First-principles data

formula & symmetry & system & method & remark & result \\
\hline
Bi2S1.875Se1.125 & Pnma & random alloy & r²SCAN+rVV10 & - & ΔE_mix 6.8 meV per atom; interaction parameter Ω 0.049 eV per shared site; ρ 7.12 g/cm³; deviation from Vegard's law, (V − V_Vegard)/V_Vegard 0.4 % \\
La0.375Sc0.625VO4 & I41/amd, No. 141 & randomly mixed alloy & r²SCAN & - & ΔE_mix 35.3 meV per atom; interaction parameter Ω 0.903 eV per shared site; ρ 4.15 g/cm³; deviation from Vegard's law, (V − V_Vegard)/V_Vegard 0.4 % \\
Nb0.5Mn0.5Rh & P4/mmm, No. 123 & randomly mixed alloy & r²SCAN & - & ΔE_mix -12.9 meV per atom; interaction parameter Ω -0.103 eV per shared site; ρ 9.80 g/cm³; deviation from Vegard's law, (V − V_Vegard)/V_Vegard 0.6 % \\
Y0.5Bi1.5Ir2O7 & Fd-3m & random alloy & r²SCAN & - & ΔE_mix -7.0 meV per atom; interaction parameter Ω -0.204 eV per shared site; net spin magnetic moment per atom 0.00 Bohr magnetons per atom; ρ 10.44 g/cm³; deviation from Vegard's law, (V − V_Vegard)/V_Vegard -0.2 % \\
ZrSe1.848O0.152 & P-3m1, No. 164 & randomly mixed alloy & r²SCAN+rVV10 & - & ΔE_mix 13.5 meV per atom; interaction parameter Ω 0.289 eV per shared site; ρ 5.27 g/cm³; deviation from Vegard's law, (V − V_Vegard)/V_Vegard 2.4 % \\
La0.5Y1.5BiO2 & I4/mmm, No. 139 & randomly mixed alloy & r²SCAN & - & ΔE_mix 3.4 meV per atom; interaction parameter Ω 0.045 eV per shared site; ρ 6.96 g/cm³; deviation from Vegard's law, (V − V_Vegard)/V_Vegard 0.7 % \\
Zn0.633Sn0.367O & P63mc, No. 186 & randomly mixed alloy & r²SCAN & The cell didn't keep the structure that is given, since its atoms moved up to 1.8 Å from their sites, the atoms of one kind of site moved 0.42 Å together and it was strained by 6%, so its values are those of a distorted form & ΔE_mix -61.2 meV per atom; interaction parameter Ω -0.527 eV per shared site; ρ 5.92 g/cm³; deviation from Vegard's law, (V − V_Vegard)/V_Vegard -2.2 % \\
Zn2MoO4(Se0.7Te0.3O3) & P21, No. 4 & randomly mixed alloy & r²SCAN & - & ΔE_mix -0.5 meV per atom; interaction parameter Ω -0.026 eV per shared site; ρ 4.67 g/cm³; deviation from Vegard's law, (V − V_Vegard)/V_Vegard 0.0 % \\
BaMo0.1W0.9O4 & I41/a & random alloy & r²SCAN & - & ΔE_mix 0.0 meV per atom; interaction parameter Ω 0.002 eV per shared site; ρ 6.19 g/cm³; deviation from Vegard's law, (V − V_Vegard)/V_Vegard 0.0 % \\
Ag1.75Cu0.25CdSiS4 & Pmn21 & random alloy & r²SCAN & - & ΔE_mix 5.0 meV per atom; interaction parameter Ω 0.182 eV per shared site; ρ 4.50 g/cm³; deviation from Vegard's law, (V − V_Vegard)/V_Vegard -0.1 % \\
GdTi0.25Cr0.75O3 & Pnma, No. 62 & randomly mixed alloy & r²SCAN+U & - & ΔE_mix 4.7 meV per atom; interaction parameter Ω 0.125 eV per shared site; net spin magnetic moment per atom 0.00 Bohr magnetons per atom; ρ 7.49 g/cm³; deviation from Vegard's law, (V − V_Vegard)/V_Vegard 0.1 % \\
Nb3SiGa & P4/mbm & random alloy & r²SCAN & - & ΔE_mix -26.6 meV per atom; interaction parameter Ω -0.266 eV per shared site; ρ 7.68 g/cm³; deviation from Vegard's law, (V − V_Vegard)/V_Vegard -0.1 % \\
La0.25Y0.75VO4 & I41/amd, No. 141 & randomly mixed alloy & r²SCAN & - & ΔE_mix 6.9 meV per atom; interaction parameter Ω 0.219 eV per shared site; ρ 4.35 g/cm³; deviation from Vegard's law, (V − V_Vegard)/V_Vegard 0.0 % \\
Sn0.242Ti0.758Se2 & P-3m1, No. 164 & randomly mixed alloy & r²SCAN+rVV10 & - & ΔE_mix 37.9 meV per atom; interaction parameter Ω 0.620 eV per shared site; ρ 5.29 g/cm³; deviation from Vegard's law, (V − V_Vegard)/V_Vegard 1.3 % \\
Gd0.5Y0.5AlO3 & Pnma & random alloy & r²SCAN & - & ΔE_mix 1.7 meV per atom; interaction parameter Ω 0.035 eV per shared site; net spin magnetic moment per atom 0.00 Bohr magnetons per atom; ρ 6.40 g/cm³; deviation from Vegard's law, (V − V_Vegard)/V_Vegard 0.0 % \\
BaTi0.381Sn0.619O3 & Pm-3m, No. 221 & randomly mixed alloy & r²SCAN & - & ΔE_mix -1.7 meV per atom; interaction parameter Ω -0.035 eV per shared site; ρ 6.75 g/cm³; deviation from Vegard's law, (V − V_Vegard)/V_Vegard 0.4 % \\